First-principles data

[r2SCAN+D4] LuSeCl (Pbcn, orthorhombic): net spin moment = 0.0 μ_B/atom
[r²SCAN] RbInBr2F2 (P4/mmm, tetragonal): net spin moment = 0.0 μ_B/atom